Calculated properties

formula	symmetry	case	theory	remark	result
GeAsSe	Pnna, no. 52	oxygen at an interstitial site (O$_{\mathrm{i}}$), Δμ$_i$ = 0 for all elements, relative to the elemental phases	HSE06	a lower state may be missing; not checked against measurements	formation energy with the Fermi level at midgap -0.63 eV; equilibrium charge state for a mid-gap Fermi level 0.00 e; ΔE$_f$(q = 0) with the Fermi energy at the VBM -0.63 eV; ΔE$_f$(q = -2) with the Fermi energy at the VBM 3.49 eV
NbOF + O⁺ dissociation channel of isolated NbO$_2$F⁺	-	-	ωB97M-V//ωB97X-D3(BJ)	not checked against measurements	fragmentation energy at 0 K 9.72 eV
(Mg, Sn)-codoped AlN in the rocksalt structure (4.17% and 4.17% of cation sites, respectively)	-	relaxed lattice parameters and positions (zero stress), one Al$_{44}$Mg$_2$Sn$_2$N$_{48}$ SQS, no configurational averaging	r2SCAN	not checked against measurements	unit-cell dimension a 4.079 Å
diamond cubic Si	Fd-3m	C on Si's site next to N on Si's site, in its lowest form at each charge	DD-r²SCAN	-	relaxation volume in charge state -1 with the Fermi level at the valence band maximum -37.7 Å³; relaxation volume of the defect with charge -1, electron chemical potential at the CBM -34.9 Å³; gradient of formation energy against tensile biaxial strain, (001) plane, charge -1, p-type limit (E$_F$ at VBM) 294 meV/%; dE_f/dε for uniaxial stress ∥ [110] (ε > 0 in tension, q = -1, E$_F$ = E$_{VBM}$, min. over orientations) 34 meV/%; max ∂E$_{form}$/∂ε for [110] uniaxial stress, tension positive, maximum taken over orientations, charge state q = -1, ε$_F$ = VBM 242 meV/%
CaF2-type Ga$_2$Pt	-	after r2SCAN structural relaxation	r²SCAN + Boltzmann transport with a constant mean free path	this method missed its lab check	weak-field ordinary Hall coefficient at 295 K 0.527 ×10⁻¹⁰ m³/C
atomic H adsorbed on Mo(110) precovered with 4.5 N(CH3)2 per nm²	-	1.12 nm² cell	rev-vdW-DF2	-	shortest H-Mo distance (adsorbate H, surface Mo) 1.91 Å
oxygen vacancy (V_O) close to the interface between amorphous HfO$_2$ and amorphous InGaZn$_4$O$_7$	-	layer: amorphous InGaZn$_4$O$_7$, distance from interface 1: 4.0 Å, bonded atoms: 1 In + 3 Zn, Fermi level: VBM of a-InGaZn$_4$O$_7$, reference: O$_2$ molecules	r2SCAN	one site in one model; not checked against measurements	E$_{form}$(q = +1) 2.58 eV
W (110), bare	-	reaction [C6H4N3]H* + Hf(NMe2)4 → [C6H4N3]Hf(NMe2)3* + HNMe2 (Hf(NMe2)4 = tetrakis(dimethylamido)hafnium) at a full inhibitor layer of benzotriazole (bound by benzotriazole → C6H5N3*; 2.0 per nm²), A = 1.48 nm², P = 10 Pa	transition-state theory on optB88-vdW//r²SCAN+rVV10	not checked against measurements; with estimated vibrations	Arrhenius E$_a$ of the reaction from the adsorbed state at 250 °C 0.22 eV; log10 of the rate constant from the adsorbed state in s⁻¹ at 250 °C 6.4; log k$_b$ (base 10, backward reaction, s⁻¹) at 250 °C 5.2; E$_a$,des of the gaseous product at 250 °C (Arrhenius) 0.79 eV; common logarithm of k$_{des}$ in s⁻¹ for the volatile product at 250 °C 10.6; log10 of the reactive sticking probability at 250 °C -1.8
SnO$_2$(110) (rutile, fluorinated, 4.7 terminal F nm⁻² + 4.7 bridging F nm⁻²)	-	surface Sn atom (bonded to 4 O and 2 F; 2.1 Å below the surface's top heavy atom; one of 6 alike)	PBEsol ΔSCF on r²SCAN+rVV10 geometries	its lab check passed, but had no case like this	binding energy offset of the tin 3d5/2 photoemission peak from the substrate's own peak 0.61 eV
SiO$_2$/Si$_{0.75}$Ge$_{0.25}$(001) strained to Si	-	Si atom (bonded to 3 Si at 2.34 to 2.39 Å and 1 As at 2.42 Å; bonded to the added As; 2.0 Å into the Si0.75Ge0.25 from the interface) at a Si dangling bond (backed by three Si) with As in place of the Si (charge 0; 0.6 Å into the Si0.75Ge0.25 from the interface) in a stack	HSE06 ΔSCF	atoms' shifts narrowly missed their lab check; one small model of the interface; the alloy is an ordered stand-in; the frozen core made Si's shifts 12% too large in test molecules	Si 2p chemical shift relative to the same atom in the absence of the defect 0.27 eV
CH$_3$N(C)CH$_2$CH$_2$N(CH)CH$_3$* on Al/Ni-terminated NiAl(110)	-	-	optB88-vdW//rev-vdW-DF2	the same calculation in rev-vdW-DF2 missed its lab check	formation energy relative to CH$_4$(g), NH$_3$(g) and H$_2$(g) 7.02 eV
gaseous MoClI⁻	-	sextet, anion of: chloroiodomolybdenum	ωB97X-D3(BJ)	-	net atomic charge of molybdenum in the Hirshfeld scheme 0.00 e; net atomic charge of chlorine in the Hirshfeld scheme -0.49 e; net atomic charge of iodine in the Hirshfeld scheme -0.51 e; Hirshfeld spin population on the Mo atom 4.68; Hirshfeld spin population on the Cl atom 0.15; Hirshfeld spin population on the I atom 0.18
reaction Cu(hfac)2* → Cu(hfac)* + hfac* on Al-terminated θ-CuAl2(001) precovered with 15.9 Al per nm²	-	1.83 nm² cell, hfac: hexafluoroacetylacetonate	harmonic transition-state theory on optB88-vdW//rev-vdW-DF2	the same calculation in rev-vdW-DF2 missed its lab check on clean surfaces' barriers; it may split as it lands; may be too fast, as any rise to the separated fragments isn't counted	log10 k$_{fwd}$ (s⁻¹) at 200 °C 11.5; log10 k$_{fwd}$ (s⁻¹) at 300 °C 11.6; log10 k$_{fwd}$ (s⁻¹) at 400 °C 11.6
P21/c monoclinic phase of HfO$_2$ with Lu dopants on 3.12% of cation sites and Ta co-dopants on 3.12%	-	relaxed lattice parameters and positions (zero stress), one Hf$_{30}$LuTaO$_{64}$ SQS, no configurational averaging	PBEsol	not checked against measurements	E − E_Pca2_1 -59.0 meV per formula unit
gaseous Ni(MeCp)2	-	name: bis(methylcyclopentadienyl)nickel	binary-encounter-Bethe (BEB) theory on Hartree-Fock orbitals with an ωB97M-V threshold	not checked against measurements; Hartree-Fock's electronic state may differ from DFT's	total electron ionization cross section at 8 eV 0.373 Å²; total electron ionization cross section at 10 eV 1.44 Å²; total electron ionization cross section at 12 eV 2.93 Å²; total electron ionization cross section at 15 eV 5.27 Å²; total electron ionization cross section at 20 eV 10.9 Å²; total electron ionization cross section at 30 eV 19.5 Å²
a-Si$_2$N$_2$O	-	reaction Si-O + H2 → Si-H + H-O of one molecule with one Si-O bond, activated complex for one scissile bond of 1.63 Å, chosen for a low-energy TS, Si under attack linked to 3 O and 1 N, leaving-group O linked to 2 Si at 120° to that bond	r²SCAN+rVV10	a learned potential made the glass; the attacked bond doesn't fully break	QTAIM charge of the attacked Si center 3.16 e; Bader effective charge of the departing O atom -1.55 e; partial charge (Bader) on the attacking H of the molecule -0.50 e; Bader charge on the transferred H atom 0.44 e